zinc-blende SiGe, Co_Si, an ordered alloy, charge 0, spin 1/2, about C3v symmetry, nucleus: Co with 4 Ge at 2.35 to 2.40 Å, part of the defect and with the most spin by PBEsol on HSE06 geometries (remark: not checked against measurements; another electronic state than HSE06's; may be spin-contaminated) → e²Qq/h (⁵⁹Co) -54.4 MHz
monoclinic zirconium oxide, Co_Zr, charge +2, spin 5/2, about C1 symmetry, nucleus: Co with 6 O at 1.73 to 2.18 Å, part of the defect and with the most spin by r2SCAN on HSE06 geometries (remark: not checked against measurements; a lower, rearranged state exists; the ground state is unsure) → e²Qq/h (⁵⁹Co) 133 MHz
rutile germanium oxide, Co_Ge, charge -2, spin 3/2, about D2h symmetry, nucleus: Co with 6 O at 2.01 Å, part of the defect and with the most spin by r2SCAN on HSE06 geometries (remark: not checked against measurements) → e²Qq/h (⁵⁹Co) -130 MHz